Computed values

PbHg2O4 (C2/m, No. 12) / DFT-r2SCAN / shear modulus G 33 GPa / modulus of elasticity 88 GPa
wolframite-type MnMoO4 (P2/c) / r2SCANh / computed minimum direct energy gap 2.34 eV / computed SOC-corrected band gap 2.24 eV / calculated density 5.28 g/cm3 / formation energy ΔEcp relative to the most competing phases -89 meV per atom; vs expt.: MnMoO4 (α, C2/m): density 4.05 g/cm³ (297 K, pycnometry)
MoSn2 (P6222) / G0W0@r2SCAN / τe at 2 eV (G₀W₀) 8.4 fs / G0W0 electron inelastic mean free path at 2 eV 1.7 nm / G0W0 electron inelastic mean free path at 5 eV 0.8 nm / G0W0 hole lifetime at 2 eV 6.5 fs / G0W0 hole inelastic mean free path at 2 eV 1.4 nm
Cu (Fm-3m) / r2SCAN+rVV10 / formation energy from the elements 0.0 eV/atom